Calculated properties

When CdCO3 (R-3c) is measured, a = 4.92, c = 16.298 Å (calcite type (otavite), 299 K, X-ray diffraction). With B3LYP, we obtain for otavite (cadmium carbonate) an a of 4.979 Å and a c lattice constant of 16.665 Å.